Formula  Case  Method  Remark  Formation energy E_f of the defect with charge +2 for a Fermi level at the top of the valence band [eV]  Formation energy E_f of the defect with charge +1 for a Fermi level at the top of the valence band [eV]  Midgap formation energy [eV]
zincblende SiC  S substituting for C, best-case growth conditions for incorporation, μ_S = -1.14 eV and μ_C = -0.59 eV with the elemental standard states as zero  r²SCAN with HSE06 band edges  not converged with the cell's size; not checked against measurements  -0.83  1.18  1.40